Simulation summary

r2SCAN run on hexagonal La2O2S in P-3m1 finished: theoretical density = 5.72 g/cm3, signed distance to the hull of all other phases (positive above) = -121 meV/atom, cohesive energy of the solid = 6.76 eV per atom; vs measured: density 5730 kg/m³
r2SCAN run on S1 Si1 Te1 in I2₁2₁2₁ finished: theoretical density = 3.62 g/cm3, signed distance to the hull of all other phases (positive above) = 49 meV/atom, cohesive energy of the solid = 3.68 eV per atom
r²SCAN+U run on Cs2 Mo6 O27 Os2 in P3̄ finished: theoretical density = 3.71 g/cm3
r²SCAN+rVV10 run on Co3 Fe1 Se8 in R3̄ finished: theoretical density = 7.24 g/cm3, signed distance to the hull of all other phases (positive above) = 17 meV/atom, cohesive energy of the solid = 3.80 eV per atom, total DOS at the Fermi energy = 0.32 per eV per atom